Task: estimate the r²SCAN+rVV10 result for AsIn3Se3 (No. 31) (at 300 K).
Answer: frequency below which heat is carried (50%) 37 cm-1 and frequency below which heat is carried (90%) 76 cm-1

Q: What does HSE06+SOC give for holes in Na5Zr2F13 (C2/m) (remark: The holes are so heavy that they may hop rather than move in bands, which the calculation assumes)?
A: The highest power factor over relaxation time (300 K) is 16 ×10¹⁰ W/(m K² s), the highest power factor over relaxation time (600 K) is 18 ×10¹⁰ W/(m K² s) and the highest power factor over relaxation time (900 K) is 18 ×10¹⁰ W/(m K² s).

Q: What does r²SCAN+SOC give for electron carriers in ordered Sr0.25Ca0.75O (No. 221)?
A: The Seebeck coefficient at 600 K (doping 1e+18 per cm³) is -621 μV/K, the Seebeck coefficient at 600 K (doping 1e+19 per cm³) is -423 μV/K, the Seebeck coefficient at 600 K (doping 1e+20 per cm³) is -231 μV/K and the Seebeck coefficient at 600 K (doping 1e+21 per cm³) is -77 μV/K.

Q: What does HSE06+SOC give for AgS4SbSn (No. 74)?
A: The undoped conductivity over relaxation time (300 K) is 0.00079 ×10¹⁸ per Ω m s, the undoped conductivity over relaxation time (600 K) is 0.13 ×10¹⁸ per Ω m s and the undoped conductivity over relaxation time (900 K) is 0.91 ×10¹⁸ per Ω m s.

Q: What does r2SCAN give for AgO3V (No. 11)?
A: The mean on site force constant (Ag) is 62 N/m, the mean on site force constant (V) is 639 N/m and the mean on site force constant (O) is 230 N/m.

Q: What does HSE06+SOC give for hole-type charge carriers in F2OSi (No. 52) (remark: The holes are so heavy that they may hop rather than move in bands, which the calculation assumes)?
A: The Seebeck coefficient at 600 K (doping 1e+18 per cm³) is 852 μV/K, the Seebeck coefficient at 600 K (doping 1e+19 per cm³) is 654 μV/K, the Seebeck coefficient at 600 K (doping 1e+20 per cm³) is 455 μV/K and the Seebeck coefficient at 600 K (doping 1e+21 per cm³) is 258 μV/K.

Task: estimate the r2SCAN result for La3BS6 (Cmc21) (at 600 K).
Answer: lattice thermal conductivity 1.2 W/(m K), isotopically pure lattice thermal conductivity 1.2 W/(m K), lattice thermal conductivity in 100 nm grains 0.97 W/(m K), lattice thermal diffusivity 0.75 mm²/s, isochoric heat capacity 1.62 MJ/(m³ K) and heat capacity weighted anharmonic linewidth percent of frequency 4.3

Q: What does r2SCAN give for wurtzite-derived Mg2N3Sb (No. 36)?
A: The volume is 13.5 Å³/atom.

Q: What does r2SCAN give for stannite Cu2S4SiZn (No. 121)?
A: The energy above hull is 0.0 meV/atom, the cohesive energy is 3.89 eV/atom and the density is 4.05 g/cm³.
Experimentally, Cu2S4SiZn (orthorhombic, Pmn21) has a density of 3.964 g/cm³ (calculated from X-ray cell).

Q: What does r2SCAN give for Au2Si2Y (No. 139)?
A: The root mean square Fermi speed is 0.84 ×10⁶ m/s, the coupling weighted logarithmic mean phonon energy is 13 meV, the coupling weighted root mean square phonon energy is 20 meV, the lambda times mean square phonon energy is 150 meV², the phonon energy below which half of lambda lies is 12 meV and the highest phonon energy is 60 meV.

Q: What does r2SCAN give for LaRhF6 (Fm-3m) (remark: has imaginary modes)?
A: The electronic permittivity is 2.37, the ionic permittivity is 2.80, the refractive index is 1.54, the birefringence is 0.000, the reflectance below the gap is 0.045 and the electronic polarisability is 11.8 Å³ per formula unit.

Task: estimate the r2SCAN result for CaPd(BO3)2 (R-3) (at 300 K).
Answer: median speed (heat carriers along the best direction) 3.2 km/s and median lifetime (heat carriers along the best direction) 12 ps